Simulation summary

Task: estimate the DFT (r2SCAN) result for Cr at the fcc Cu Σ5 (210)[001] symmetric tilt GB (substituted for Cu where the boundary is most open, one solute atom per 0.86 nm² of grain boundary) (remark: this method missed its lab check).
Answer: ΔE_seg (bulk Cu substitutional reference, negative = exothermic segregation) -0.34 eV